[GGA-PBEsol] tetragonal Cd5SSe4 (No. 82): atomic volume = 27.4 A^3/atom
[r²SCAN] monoclinic CdHgSe2 (No. 8): atomic volume = 29.2 A^3/atom
[r²SCAN] rhombohedral Ba3In4O9 (No. 148): ρ_calc = 6.828 g cm⁻³, average distance from each atom to its closest neighbor = 2.265 Å, unit-cell edge length a = 5.913 Å, cell length c = 24.46 Å, mean distance d_avg of the 6 nearest atoms from the In site = 2.190 Å
[HSE06+D3(BJ)] MgThIBr5 (Cm): atomic volume = 34.2 A^3/atom
[r²SCAN] tetragonal TlAlF4 (No. 123): wavenumber of the lowest-lying optical phonon at the Brillouin zone centre (negative if imaginary) = 26.76 cm-1
[DFT-LDA] SrInGaSe4 (I222): harmonic mean of the directional hole effective masses = 0.729 m0
[HISS+SOC] 4H-Au (No. 194), started as P63/mmc (remark: doubtful: it includes the strain energy of another functional's geometry): structural energy difference ΔE relative to the fcc phase = 17.92 meV atom⁻¹
[r²SCAN] RuCo2NiSi8 (P4/mmm): unit-cell edge length a = 5.346 Å, cell length c = 5.545 Å, ρ_calc = 5.264 g cm⁻³, average distance from each atom to its closest neighbor = 2.317 Å, shortest bond length from Ni to its first coordination sphere = 2.365 Å, largest Ni–ligand distance in the first coordination shell = 2.365 Å